r2SCAN meta-GGA predicts that ZnMn2F6 in C2/m has a magnetic moment per atom of 0.56 μB/atom.
r2SCAN+rVV10 gives Cl2ITi in C2/m, No. 12 a ρ of 3.63 g/cm^3, an energy above the lowest-energy combination of other phases of 3 meV atom⁻¹ and a cohesive energy of 3.89 eV atom⁻¹.